First-principles data

Within DFT-r2SCAN, BaP2O6 [P-31m, No. 162] (remark: doubtful) is found to have a m_h* (harmonic average over directions) of 8.073 mₑ. Ag2H6As2IBr [Pm] was studied in AM05, where its average high-frequency dielectric constant equals 4.194 and its n_avg (long-wavelength limit, mean over directions) equals 2.048.